Simulation summary

- isolated neutral Re–Ir diatomic system, b = 0 trajectory on the lowest electronic state found, as a function of relative translational energy: scalar-relativistic MP2 (remark: not checked against measurements; lacks spin-orbit coupling, which matters here; far from CCSD(T), as second order isn't enough) closest-approach distance at 1 eV 1.718 angstrom, closest-approach distance at 3 eV 1.678 angstrom, closest-approach distance at 10 eV 1.583 angstrom
- reaction Ni(CH2CHCH2)(Cp)* → Ni(CH2CHCH2)* + (Cp)* on Si-terminated NiSi2(111) precovered with 2.6 N(CH3)2 per nm², A = 1.15 nm²: harmonic transition-state theory on rev-vdW-DF2 (remark: this method missed its lab check on clean surfaces' barriers; may be too fast, as any rise to the separated fragments isn't counted) log10 of the forward rate constant in s⁻¹ at 200 °C 7.7, log10 of the forward rate constant in s⁻¹ at 300 °C 8.7, log10 of the forward rate constant in s⁻¹ at 400 °C 9.4, log10 of the reactive sticking probability at 300 °C, assuming no blocking by the layer -0.1
- gas-phase insertion Mo((CH3)3CN)2Cl2 + SiH2 → Mo((CH3)3CN)2(SiH2Cl)Cl: ωB97M-V//ωB97X-D3(BJ) (remark: this method missed its lab check on transition metals' reaction enthalpies) heat of reaction ΔH at 298 K -228.1 kJ mol⁻¹, reaction free energy ΔG at 100 °C and 1 bar -168.3 kJ mol⁻¹, reaction free energy ΔG at 200 °C and 1 bar -151.6 kJ mol⁻¹, reaction free energy ΔG at 300 °C and 1 bar -134.9 kJ mol⁻¹, reaction free energy ΔG at 400 °C and 1 bar -118.3 kJ mol⁻¹
- reaction Ni(CH3C(O)CHC(CH2)O)* → Ni* + CH3C(O)CHC(CH2)O* on Ni/Si-terminated NiSi(010) (axes b < a < c): rev-vdW-DF2 nickel-oxygen distance in the activated complex (bond being broken) 2.28 angstrom, absolute value of the transition-state imaginary frequency, frozen slab 47 cm-1, net QTAIM charge on the adsorbate in the transition state -1.62 e, ZPVE correction to the forward barrier height -0.01 eV
- polar orthorhombic (Pca21) HfO2 with Nd on 6.25% of the cation sites and compensating vacancies on 1.56% of the O sites, (111) film at -2% biaxial strain, one quasi-random Hf30Nd2O63 cell, uniform polarization reversal through the tetragonal structure: DFT (PBEsol) (remark: the same calculation in r2SCAN+rVV10 missed its lab check; real films switch at far lower fields) intrinsic coercive field from the maximum slope of the switching path, forward 8.9 MV/cm, theoretical intrinsic coercivity from the steepest slope of the polarization-reversal path, backward 8.2 MV/cm
- (101) surface of α-cristobalite SiO₂ with 4.9 Q³ silanols/nm², band of the umbrella of CH3 bonded to Si (3 modes per cell) at the reacting site before the step O-SiMe3* + WF6 → O-WF5* + SiMe3F (earlier: SiMe3(NMe2) binds at O-H and loses NMe2 as HNMe2), simulation cell of 1.6 nm²: rev-vdW-DF2 (remark: such values missed their lab check in r2SCAN+rVV10) intensity-weighted mean harmonic frequency 1243 cm-1
- AlSb (110) surface, otherwise clean, reaction C2H5* → H* + C2H4(g) (β-hydride elimination; the group's β H atom goes to a surface Sb atom that is bonded to its site) at two bonded surface atoms (Al-C2H5 and bare Sb), surface supercell of 1.61 nm²: r2SCAN+rVV10 d_H-Sb (new bond, final state) 1.70 angstrom
- adsorbate-free Ir(111) surface, ordered monolayer of the phosphonic acid C12H27O3P (R-PO(OH)2 → RPO3* + H2, R = dodecyl), Γ = 3.93 molecules nm⁻², 1/cell: BEEF-vdW on rev-vdW-DF2 geometries (remark: this kind of calculation missed its lab check; such changes were mostly too negative) work function difference (coated minus uncoated) -1.49 eV